| formula | space group | system | method | result |
|---|---|---|---|---|
| Pb2TiSnO6 | Fm-3m | +2% uniaxial strain along [001] | CHGNet 0.3.0 (machine-learned potential) | cell volume per atom 13.4 Å³ per atom |
| Ba2AgO6I | Fm-3m | - | MACE-MPA-0 (machine-learned potential) | polycrystalline longitudinal sound velocity 4.135 km s⁻¹; transverse wave speed c_T in a polycrystalline solid 2.216 km s⁻¹; Debye temperature from elastic wave velocities 292.9 K |
| Mn3S4 | Fd-3m | - | GGA-PBE | net spin moment 0.43 Bohr magnetons per atom |
| GeSi2 | Imm2 | - | GFN1-xTB (tight binding) | cell volume per atom 22.7 Å³ per atom |
| Ru2CoNiSi8 | Cm | -3% uniaxial strain along [001], other dimensions held | r²SCAN | N(E) within ~0.4 eV of E_F 0.255 states/eV per atom; strain energy 12.36 meV atom⁻¹; axial stress under uniaxial loading (tensile positive) -9.903 GPa |
| RhNiAl2 | P4/mmm | - | GGA-PBE | ΔE_f -0.83 eV atom⁻¹ |
| Ti2NbN3 | Pmmm | +2.25% shear strain between [001] and [010] | vdW-DF | N(E) within ~0.4 eV of E_F 0.452 states/eV per atom |
| ordered PbSe0.5Te0.5 | P4mm | - | r²SCAN | lattice parameter along the a axis 4.502 Å; cell parameter along the c axis 6.454 Å; mass density 7.882 g cm⁻³; mean nearest-neighbour distance 3.030 Å; minimum first-shell distance around Te 3.143 Å; largest Te–ligand distance in the first coordination shell 3.312 Å |
| Pt4Co2Ge3 | Amm2 | -1% biaxial strain in the (001) plane | GGA-PBE | N(E) within ~0.2 eV of E_F 0.659 states/eV per atom; spin polarization near E_F -41.99 %; maximum spin magnetic moment on a single atom 0.768 Bohr magnetons; strain energy 1.412 meV atom⁻¹; avg. in-plane stress (+ = tension) -1.437 GPa |
| CaCl2-type CaBr2 | Pnnm | +2.4% biaxial strain in the (100) plane | r²SCAN | lowest optical-branch frequency at the BZ center (negative for an imaginary mode) 36.05 1/cm |
| ordered Ge0.875Sn0.125 | Pmn2_1 | - | GGA-PBEsol | cell volume per atom 24.2 Å³ per atom |
| ordered Cd0.5Hg0.5S | P-4m2 | +2% uniaxial strain along [110] | GGA-PBEsol | lowest optical-branch frequency at the BZ center (negative for an imaginary mode) 34.55 1/cm |